DFT results

Mn7C (space group P2/m) | r²SCAN | density 6.10 g/cm³ | energy above competing phases 48 meV/atom | cohesive energy 3.78 eV/atom | states at Fermi level 0.62 per eV per atom